First-principles data

When a surface Si atom (bonded to 3 O, and to O of the adsorbate; 1.5 Å below the adsorbate-free surface's top heavy atom) beside reacted O2 (turned into CH3O2 (with CH3 from the slab, on Si)) on amorphous SiO2 bearing 4.1 silicon-bound CH3 groups per square nanometer (coverage 0.69 per nm²) is calculated with r2SCAN+rVV10 (remark: one small patch, and a learned potential made the glass; other products may be lower), the shortest Si–O bond length is 1.61 Å, the Si-O bond length (max) is 1.65 Å and the Si–O(ads) bond length is 1.66 Å.